Calculated properties

With r²SCAN molecular dynamics, we obtain for one impact of a neutral 4 eV Xe atom on uncovered Pt(111) substrate (θi = 45° from the normal, impact parameters b1 = 1.63 Å and b2 = 1.95 Å (both top-layer Pt), Ts = 0 K) (remark: one trajectory, not a mean) a maximum penetration depth of Xe below the topmost surface atom (negative if above it) of -1.93 angstrom, a minimum projectile–Pt distance along the trajectory of 2.44 angstrom and a maximum E_recoil over all Pt atoms of the slab of 0.30 eV.